We ran r2SCAN+U+rVV10 on the mercury manganese bromide HgMnBr4 (space group R-3m) and found that its me* is 0.50 m_e.
When cubic Rb2TeI6 is calculated with r2SCAN+rVV10, the me* is 0.27 m_e.
When SrLa2H4O2 (space group I4/mmm) is calculated with r2SCAN meta-GGA, the me* is 1.76 m_e.
When the sodium lithium zinc sulfide NaLiZnS2 (space group P3m1) is calculated with r2SCAN meta-GGA, the me* is 0.25 m_e.
We ran r2SCAN meta-GGA on KZn4P3 (space group R-3m) and found that its me* is 0.35 m_e.
We ran r2SCAN meta-GGA on Tl2FeIF4 (space group Amm2) (remark: or more) and found that its me* is 50.00 m_e.
When the strontium cadmium zinc phosphide Sr2CdZn3P4 (space group Pm) is calculated with r2SCAN meta-GGA, the me* is 0.29 m_e.
When RbAcO2 (space group P63/mmc) is calculated with r2SCAN meta-GGA, the me* is 0.42 m_e.
We ran r2SCAN+D4 on ZrAsBr (space group Pmmn) and found that its me* is 1.16 m_e.
When SrGa2O4 (space group I-4) is calculated with r2SCAN meta-GGA, the me* is 0.40 m_e.
When Hg2InSe3I (space group P2_1) is calculated with r2SCAN+rVV10, the me* is 0.14 m_e.
When the strontium mercury oxide SrHgO2 (space group R-3m) is calculated with r2SCAN+rVV10, the me* is 0.61 m_e.